Computed values

At the PBE level, cubic disodium molybdate (+1.5% biaxial strain in the (111) plane, other dimensions held) shows an average nearest-neighbor distance ⟨dNN⟩ of 1.979 Å, a minimum distance from Na to its nearest neighbors of 2.446 Å and a longest Na bond length in the first coordination shell of 2.471 Å.